Simulation summary

Compound; Symmetry; Method; Result
rhombohedral Cl9 Cs3 Gd2; #167; r²SCAN+rVV10; "distance between the nearest gadolinium and chlorine atoms 2.58 Å; distance between the nearest cesium and chlorine atoms 3.62 Å"
monoclinic Al2 Ba1 Mg3; #12; r²SCAN; "plasma frequency 3.32 eV; √⟨v_F²⟩ 4.94 ×10⁵ m/s; ρ_0 × λ 24.0 ×10⁻¹⁶ Ω m²; minimum unscreened plasma frequency 2.43 eV; Drude plasma energy (maximum over directions) 3.95 eV; product of bulk resistivity and mean free path (ρ_0λ) along the optimal axis 17.7 ×10⁻¹⁶ Ω m²"